Al4Se3S in P3m1, As substituting for S, 25% As by PBE+D3 -> largest spin moment on one atom 0.130 μB
BiSbSTe2 in Cm by PBE+D3 (remark: doubtful: the gap is so narrow that the bands may be inverted) -> hole mass (harmonic mean over directions) 0.143 m_e